{"compound": "amorphous-phase InGaZnO4", "system": "O atom (neighbours Ga at 2.03 Å (which has 5 O), In at 2.04 Å (4 O), In at 2.22 Å (6 O); 2.34 Å from the defect) at an O vacancy (charge +2; the missing O was bonded to 2 In and 1 Ga; nearest metals In at 2.3 Å, In at 2.5 Å, Ga at 3.0 Å, In at 3.2 Å and Ga at 3.4 Å)", "method": "LAK on r²SCAN geometries", "remark": "such values missed their lab check; a learned potential made the glass", "electric quadrupole coupling constant C_Q of the O-17 nucleus [MHz]": 4.25, "ηQ": 0.74}